First-principles data

Ba₂HoCu₃O₇ (Pmmm); DFT (r2SCAN); electronic DOS at the Fermi energy 0.19 per eV per atom